hydroxylated hexagonal La2O3(0001), with 10.0 OH per nm², surface O atom (bonded to 2 La, and to Hf of the adsorbate; 0.2 Å below the adsorbate-free surface's top heavy atom; one of 2 alike) beside the adsorbed product of the step O-H* + O-Hf(NMe2)3* → (O)2Hf(NMe2)2* + HNMe2 (earlier: Hf(NMe2)4 binds at O-H and loses NMe2 as HNMe2), coverage 0.83 per nm²
functional: PBEsol ΔSCF on r2SCAN+rVV10 geometries
remark: its lab check passed, but had no case like this; one of several forms of this termination; the surface is metastable, as it has a lower form; the substrate's O line converged slowly; the product may have lower forms; a little less sure, as it converged slowly
O 1s CLS relative to the substrate component: 0.35 eV